Relaxed structures from a DFT study of the reaction MoH2Cp2* → MoH2(Cp)* + (Cp)* on Si-terminated tetragonal MoSi2(112) precovered with 7.3 H per nm²

They can include metastable forms and reference structures, such as a clean host or a free molecule. Learned potentials proposed many of the starting structures, and made any amorphous part.

A slab (H12Mo32Si80), relaxed in rev-vdW-DF2 with the first 64 atoms held:
124
Lattice="12.8556 0 0 -0.0108 12.8556 0 0 0 27.5" pbc="T T F"
Si 0.033 0.033 6
Si 6.461 0.033 6
Si 3.244 3.247 6
Si 9.672 3.247 6
Si 0.028 6.461 6
Si 6.456 6.461 6
Si 3.239 9.675 6
Si 9.667 9.675 6
Si 4.03 0.817 6.673
Si 10.458 0.817 6.673
Si 0.814 4.031 6.673
Si 7.242 4.031 6.673
Si 4.025 7.245 6.673
Si 10.453 7.245 6.673
Si 0.808 10.459 6.673
Si 7.236 10.459 6.673
Mo 1.63 1.631 7.321
Mo 8.058 1.631 7.321
Mo 4.841 4.845 7.321
Mo 11.269 4.845 7.321
Mo 1.624 8.059 7.321
Mo 8.052 8.059 7.321
Mo 4.836 11.273 7.321
Mo 11.263 11.273 7.321
Si 5.657 2.445 7.968
Si 12.085 2.445 7.968
Si 2.44 5.659 7.968
Si 8.868 5.659 7.968
Si 5.652 8.873 7.968
Si 12.079 8.873 7.968
Si 2.435 12.087 7.968
Si 8.863 12.087 7.968
Si 0.015 0.015 8.641
Si 6.443 0.015 8.641
Si 3.226 3.229 8.641
Si 9.654 3.229 8.641
Si 0.01 6.443 8.641
Si 6.438 6.443 8.641
Si 3.221 9.657 8.641
Si 9.649 9.657 8.641
Mo 4.042 0.829 9.289
Mo 10.47 0.829 9.289
Mo 0.826 4.043 9.289
Mo 7.253 4.043 9.289
Mo 4.037 7.257 9.289
Mo 10.465 7.257 9.289
Mo 0.82 10.471 9.289
Mo 7.248 10.471 9.289
Si 1.642 1.643 9.937
Si 8.069 1.643 9.937
Si 4.853 4.857 9.937
Si 11.281 4.857 9.937
Si 1.636 8.071 9.937
Si 8.064 8.071 9.937
Si 4.847 11.285 9.937
Si 11.275 11.285 9.937
Si 5.639 2.427 10.609
Si 12.066 2.427 10.609
Si 2.422 5.641 10.609
Si 8.85 5.641 10.609
Si 5.633 8.855 10.609
Si 12.061 8.855 10.609
Si 2.417 12.069 10.609
Si 8.845 12.069 10.609
Mo 0.025 0.04 11.293
Mo 6.465 0.024 11.274
Mo 9.681 3.22 11.287
Mo 3.237 3.252 11.28
Mo 0.028 6.421 11.278
Mo 6.425 6.454 11.327
Mo 3.212 9.666 11.347
Mo 9.627 9.667 11.312
Si 3.958 7.305 11.822
Si 4.042 0.815 11.865
Si 10.469 0.825 11.867
Si 0.82 4.022 11.865
Si 7.258 4.036 11.873
Si 10.448 7.252 11.884
Si 0.818 10.452 11.924
Si 7.261 10.461 11.894
Si 4.878 4.727 12.597
Si 1.541 8.02 12.592
Si 8.043 8.055 12.555
Si 4.884 11.328 12.61
Si 11.274 11.305 12.641
Si 1.632 1.639 12.714
Si 8.065 1.622 12.718
Si 11.277 4.85 12.708
Mo 12.025 8.846 13.119
Mo 5.625 2.397 13.187
Mo 12.072 2.422 13.234
Mo 2.394 5.626 13.197
Mo 8.874 5.608 13.169
Mo 5.633 8.868 13.188
Mo 2.421 12.048 13.208
Mo 8.863 12.057 13.223
Si 0.03 0.083 13.872
Si 6.436 0.062 13.864
Si 9.692 3.23 13.869
Si 3.171 3.286 13.871
Si 0.053 6.499 13.858
Si 3.331 9.695 13.87
Si 9.769 9.749 13.891
Si 4.503 6.637 14.043
Si 6.793 6.643 14.057
Si 3.751 1.001 14.362
Si 7.309 3.843 14.355
Si 10.304 0.866 14.51
Si 0.633 4.137 14.517
Si 10.594 7.013 14.495
Si 0.276 10.663 14.521
Si 6.974 10.657 14.482
H 8.783 8.868 14.688
H 3.07 11.149 14.684
H 2.516 8.857 14.826
H 4.911 9.409 14.751
H 12.38 2.681 14.944
H 2.977 6.198 14.859
H 9.094 12.262 14.947
H 10.43 0.921 16.005
H 0.76 4.211 16.012
H 10.558 7.147 15.999
H 7.096 10.58 15.98
H 0.549 10.676 16.009
